Simulation summary

oxygen adlayer formed by exposing V(110) to 1000 langmuirs of O2 at 250 K | the mean of r²SCAN and BEEF-vdW (remark: a bulk oxide is more stable) | adsorption energy of the last O atoms -2.47 eV | mean O adsorption energy -4.30 eV